Simulation summary

crystal; symmetry; system; theory; result
cubic HfRuCoAl; F-43m, cubic; Ga-for-Al substitution, 1 in 8; PBEsol; N(E) within ~0.4 eV of E_F 0.240 states/eV per atom
CaPtIn5; P4/mmm; -; rev-vdW-DF2; N(E) within ~0.4 eV of E_F 0.348 states/eV per atom
PbSiGe2; Amm2; -; LDA; N(E) within ~0.4 eV of E_F 0.124 states/eV per atom
hexagonal HfMoN2; P-6m2, hexagonal; neutral N-on-Hf antisite, 32-atom cell; r2SCAN; N(E) within ~0.4 eV of E_F 0.470 states/eV per atom
orthorhombic Nb13Pd3; Amm2, orthorhombic; -; HSE06; N(E) within ~0.4 eV of E_F 0.683 states/eV per atom
Pd3Cu13; Amm2; neutral Pd-on-Cu antisite (site 5 of 7), 32-atom cell; LDA; N(E) within ~0.4 eV of E_F 0.322 states/eV per atom
monoclinic In4Ga2Sb5P; C2, monoclinic; -; r2SCAN; "N(E) within ~0.4 eV of E_F 0.514 states/eV per atom; mixing enthalpy with respect to C2/m In2GaSb3 and C2/m In2GaP3 4.294 meV/atom"
TiMoB4; P6/mmm; neutral B vacancy, 24-atom cell; HSE06; N(E) within ~0.4 eV of E_F 0.252 states/eV per atom
V5MnSi2; P-4m2; neutral V-on-Mn antisite, 32-atom cell; r2SCAN; N(E) within ~0.4 eV of E_F 0.935 states/eV per atom
rhombohedral LaZr4Se8; R-3m, rhombohedral; S-for-Se substitution (3-fold site), 1 in 16; BEEF-vdW; N(E) within ~0.4 eV of E_F 0.452 states/eV per atom
hexagonal TiS; P63/mmc, hexagonal; Sn-for-Ti substitution, 1 in 18; optB88-vdW; N(E) within ~0.4 eV of E_F 0.714 states/eV per atom
orthorhombic Ba2CuGeSi2; Fmmm, orthorhombic; neutral Si monovacancy, 24-atom cell; PBEsol; N(E) within ~0.4 eV of E_F 0.477 states/eV per atom